DFT results

r2SCAN predicts that CmOCl in P4/nmm, No. 129 has a formation energy of -3.3 eV/atom.